Simulation summary

With r²SCAN, we obtain for the (11-20) surface of InCdTiCl6 (P312) (9.9 Å film) a valence band maximum below the vacuum level of 5.39 eV.